Q: What does r2SCAN give for Ca$_2$NiPdN (P4/mmm)?
A: The Ca 3d partial density of states at the Fermi level per eV per Ca atom is 0.15, the Ni 3d partial density of states at the Fermi level per eV per Ni atom is 0.83, the Pd 4d partial density of states at the Fermi level per eV per Pd atom is 0.050 and the N 2p partial density of states at the Fermi level per eV per N atom is 0.47.

Q: What does r2SCAN give for Sc$_3$FeRu$_2$ (P4/mmm)?
A: The Sc 3d partial density of states at the Fermi level per eV per Sc atom is 0.42, the Fe 3d partial density of states at the Fermi level per eV per Fe atom is 0.95 and the Ru 4d partial density of states at the Fermi level per eV per Ru atom is 0.28.

Task: estimate the r2SCAN result for MnNi$_2$Rh$_3$ (Cmmm).
Answer: Mn 3d partial density of states at the Fermi level per eV per Mn atom 0.37, Ni 3d partial density of states at the Fermi level per eV per Ni atom 1.04 and Rh 4d partial density of states at the Fermi level per eV per Rh atom 1.15

Task: estimate the r2SCAN result for Sc$_4$IrZnGa$_2$ (R$\bar{3}$m).
Answer: Sc 3d partial density of states at the Fermi level per eV per Sc atom 0.48, Ir 5d partial density of states at the Fermi level per eV per Ir atom 0.48, Zn 3d partial density of states at the Fermi level per eV per Zn atom 0.009, Ga 4s partial density of states at the Fermi level per eV per Ga atom 0.040 and Ga 4p partial density of states at the Fermi level per eV per Ga atom 0.19